{"compound": "Li2CuTaSe4", "space_group": "P-42m, No. 111", "method": "r2SCAN meta-GGA", "V/N [Å3/atom]": 28}
{"compound": "ordered Mg0.75Zn0.25O (310)", "space_group": "Pm-3m, No. 221", "method": "r2SCAN meta-GGA", "specific surface energy [J/m^2]": 1.5}
{"compound": "Hf4Al4C5", "space_group": "P-6m2, No. 187", "method": "r2SCAN meta-GGA", "shear modulus G [GPa]": 143, "modulus of elasticity in tension [GPa]": 340}
{"compound": "AlSe (aluminum monoselenide)", "space_group": "P63/mmc, No. 194", "method": "HSE06+D3", "formation enthalpy [eV per atom]": -0.8}
{"compound": "Ni2(SO4)3 (nickel(III) sulfate)", "space_group": "R-3, No. 148", "method": "Boltzmann equation in r2SCAN+U", "wave-like tunneling fraction of the lattice thermal conductivity at room temperature from the Boltzmann transport equation with r2SCAN+U [%]": 18.13, "r2SCAN+U average phonon linewidth-to-frequency ratio at room temperature [%]": 2.0}
{"compound": "SbB3O6", "space_group": "P213, No. 198", "method": "HSE06 hybrid DFT", "formation enthalpy [eV per atom]": -2.2}
{"compound": "ordered CdTe0.875Se0.125", "space_group": "F-43m, No. 216", "method": "AMSET without the carriers' screening of phonons (r2SCAN's bands fitted to HSE06's, with spin-orbit coupling)", "AMSET-calculated hole mobility μ_h at room temperature [cm² V⁻¹ s⁻¹]": 48, "maximum p-type power factor at room temperature from AMSET [μW/(cm K²)]": 6.5, "AMSET thermopower at room temperature for 10¹⁹ cm⁻³ hole doping [μV/K]": 277, "maximum p-type thermoelectric figure of merit at room temperature (assumed κ_L)": 0.17, "hole mobility μ_h at room temperature along the second-highest-mobility axis (AMSET) [cm² V⁻¹ s⁻¹]": 48, "polar optical phonon scattering rate of holes in the pure crystal at room temperature [per ps]": 63.2}
{"compound": "Y2CS", "space_group": "P63/mmc, No. 194", "method": "HSE06 hybrid DFT", "V/N [Å3/atom]": 19}
{"compound": "Sb2Se2S", "space_group": "R3m", "method": "r2SCAN+rVV10", "magnetic moment per atom [μB/atom]": 0.0}
{"compound": "Sr2TiGeO6 (211)", "space_group": "Fm-3m, No. 225", "method": "r2SCAN meta-GGA", "VBM depth below vacuum [eV]": 6.5}
{"compound": "LaGaGeO5", "space_group": "Pbam, No. 55", "system": "wavelength: 193, thickness: 1200, diameter: 40, bias: 3, gap: HSE06, bands: semilocal", "method": "a photodiode's simulation (drift-diffusion, with HSE06's gap and AMSET on r2SCAN's bands)", "photodetector bandwidth [GHz]": 14.03, "quantum efficiency η at λ = 193 nm [%]": 100, "bandwidth-efficiency product (BEP) [GHz]": 14.03, "photodiode saturation current density [A/cm²]": 2441.2}
{"compound": "Ag5Br2Cl4 (0001)", "space_group": "R-3m, No. 166", "method": "r2SCAN+rVV10", "specific surface energy [J/m^2]": 0.1}
{"compound": "β-gallium(II) sulfide", "space_group": "P63/mmc, No. 194", "method": "r2SCAN+D4", "bulk modulus K [GPa]": 34, "experiment": "bulk modulus = 37 GPa"}
{"compound": "Sc2TiO5 (110)", "space_group": "Cmc21, No. 36", "method": "r2SCAN meta-GGA", "specific surface energy [J/m^2]": 0.9}
{"compound": "CsHgBSe3", "space_group": "Cmcm, No. 63", "method": "HSEsol", "theoretical band gap [eV]": 1.9}
{"compound": "KHg2", "space_group": "Imma, No. 74", "method": "DFT (PBEsol)", "formation enthalpy [eV per atom]": -0.3, "experiment": "formation enthalpy = -18.5 kcal/mol (orthorhombic, 298 K)"}
{"compound": "MgCoGe", "space_group": "P4/nmm, No. 129", "method": "DFT (PBEsol)", "density [g/cc]": 5.73, "decomposition energy (negative if stable) [meV atom⁻¹]": -67, "electronic DOS g(E_F) [per eV per atom]": 0.56}
{"compound": "Zn5BeSe4Br4", "space_group": "Cmm2, No. 35", "method": "r2SCAN meta-GGA", "m_e* [m_e]": 0.29}
{"compound": "Li3YSb2 (0001)", "space_group": "P-3m1, No. 164", "method": "r2SCAN+rVV10", "specific surface energy [J/m^2]": 0.6}
{"compound": "PdPtS2", "space_group": "P42/m, No. 84", "method": "HSE06 hybrid DFT", "theoretical band gap [eV]": 0.9}
{"compound": "AcAs", "space_group": "Fm-3m, No. 225", "system": "temperature: 300, bands: hse06, carriers: holes, doping: 19", "method": "perturbation theory (r2SCAN)", "electronic dielectric constant supplied to AMSET": 13.9}
{"compound": "TbAl2Ge2", "space_group": "P-3m1, No. 164", "method": "linear response in r2SCAN", "total EPC strength": 0.32}
{"compound": "BaNiO3 (barium nickelate)", "space_group": "P63cm, No. 185", "system": "temperature: 300", "method": "HSE06 hybrid DFT", "largest eigenvalue of the κ_l tensor at room temperature (HSE06 + BTE) [W m⁻¹ K⁻¹]": 37.56, "directionally averaged lattice thermal conductivity κ_L of the isotopically pure crystal at room temperature from the HSE06 phonon BTE [W m⁻¹ K⁻¹]": 15.73, "τ_4ph⁻¹/τ_tot⁻¹ for heat-carrying phonons at room temperature (HSE06, Boltzmann equation) [%]": 8.6, "HSE06 BTE mean free path Λ_50 at 50% thermal conductivity accumulation at room temperature [nm]": 17.9, "κ_ph(300 K) along a from HSE06 Boltzmann transport calculations [W m⁻¹ K⁻¹]": 2.29, "lattice contribution to the thermal conductivity along b at room temperature (Boltzmann transport, HSE06 hybrid functional) [W m⁻¹ K⁻¹]": 2.29}
{"compound": "Zr4C3Br2", "space_group": "P-3m1, No. 164", "method": "r2SCAN meta-GGA", "formation enthalpy [eV per atom]": -1.2}